amorphous In-Ga-Zn-O (In:Ga:Zn = 4:2:3), In atom (with a share of the trapped electrons; neighbours O at 2.13, 2.23, 2.26, 2.26 and 2.31 Å; nearest metal In at 2.75 Å; 2.09 Å from the defect) at an O vacancy holding one H (charge -1; as H on metal; the missing O was bonded to 3 In; nearest metals In at 1.4 Å, In at 2.1 Å, In at 2.3 Å, Zn at 2.9 Å and Zn at 3.3 Å)
functional: HSE06 ΔSCF on r²SCAN geometries
remark: not checked against measurements; a learned potential made the glass; it may ionize in a larger cell; metals trap two of the electrons, and in HSE06 such forms are almost never as stable as charge +1; without the cell's charged background, about 0.2 eV higher per unit of positive charge
In 3d core-level shift (CLS) from the mean In binding energy in the pristine film: -0.83 eV

amorphous In-Ga-Zn-O (In:Ga:Zn = 2:1:1), In atom (with a share of the trapped electrons; neighbours O at 2.09, 2.26 and 2.32 Å; nearest metal Zn at 2.60 Å; 3.84 Å from the defect) at interstitial H (charge -1; as a hydroxyl; nearest metals Ga at 2.4 Å, Zn at 2.5 Å, In at 2.6 Å, Zn at 2.7 Å and Ga at 3.1 Å)
functional: LAK ΔSCF on r²SCAN geometries
remark: not checked against measurements; a learned potential made the glass; metals trap two of the electrons, and in HSE06 such forms are almost never as stable as charge +1; includes a lasting rearrangement of the glass; without the cell's charged background, about 0.2 eV higher per unit of positive charge
In 3d core-level shift (CLS) from the mean In binding energy in the pristine film: 0.02 eV